Simulation summary

| Crystal | Symmetry | Case | Method | Closest Nb···Nb contact [Å] | Smallest separation between any niobium atom and its nearest silicon neighbour [Å] | Closest Si···Si contact [Å] |
|---|---|---|---|---|---|---|
| NbSi2 | P6222 | randomly placed Nb atoms on Si sites, 12.2 per 100 lattice sites, or 18% of the Si sites | DFT (PBEsol) | 2.61 | 2.48 | 2.45 |